DFT results

| Formula | Symmetry | Method | Remark | Calculated E_gap [eV] |
|---|---|---|---|---|
| HfW₁₅B₁₆ | No. 5 | r2SCAN | - | 0.00 |
| Li4Ti7O16 | Pnnm | r2SCAN+U | - | 3.45 |
| YHf₂B₆ | No. 191 | r2SCAN | - | 0.00 |
| NaErTi2O6 | Pmn21 | HSE06 | 4f levels left out | 4.10 |
| YBi₇Ge₆O₂₄ | No. 146 | r2SCANh | - | 4.98 |
| La₁₁Au₁₂ZnBi₁₆ | No. 1 | HSEsol | - | 0.00 |
| Be₂Si₂AsP₃ | No. 5 | HSE06 | - | 1.68 |
| FeCo₅Al₄ | No. 166 | r2SCAN | - | 0.00 |
| CaLa2SnO6 | R-3 | G0W0 with spin-orbit coupling | - | 6.74 |
| In₄As₃P | No. 25 | DD-RSH-CAM with spin-orbit coupling | - | 0.61 |
| Sr₂₄W₇MoO₄₈ | No. 2 | r2SCANh | - | 3.87 |
| Pb₃Tb₁₄Se₂₄ | No. 5 | r2SCAN+rVV10 | 4f levels left out | 2.12 |